Simulation summary

* Ag1 Ru1 (112̄0) in P6̄m2, 8.1 Å film: GGA-PBEsol work function 4.48 eV